First-principles data

Task: estimate the r2SCAN+rVV10 result for the etch step CF4(g) → CF3 (on 1 Mg and 1 O) + F (on 1 Mg), with the surface's Mg-O parted (CF4 breaking its C-F bond) on MgO(100) (clean surface) (1.41 nm² slab model).
Answer: fluorine–carbon separation in the transition state for the bond that breaks 1.51 angstrom and lower bound for the imaginary wavenumber at the transition state 324 1/cm